First-principles data

Formula, Symmetry, Theory, Remark, Magnetic moment [Bohr magnetons per atom]
SbOCl7, Cm, r²SCAN+D4, -, 0.00
ErS2, P4/nmm, r2SCAN meta-GGA, 4f moments left out, 0.00
IrLaGe, "I4_1md, No. 109", DFT (PBE), -, 0.00
CaO2H2, "Pnma, No. 62", DFT (PBE), -, 0.00
MnNi2S2, "P-3m1, No. 164", r2SCAN meta-GGA, -, 0.62
KNa2Au3Te3, R-3c, r2SCAN meta-GGA, -, 0.00
Ti6Ca6GeF40, "P-1, No. 2", r²SCAN+U, -, 0.00
BiSnCdLi5, "R3m, No. 160", DFT (PBE), -, 0.00